Computed values

Formula  Symmetry  Case  Functional  Result
CaFr$_{2}$Cl$_{4}$  I4/mmm, tetragonal  -  DFT-PBEsol  volume 35.4 Å³/atom
HfV2N  P4/nmm  on the lattice of TiV2N  MN12-L  density of states within about 0.2 eV of the Fermi level 0.821 states/eV per atom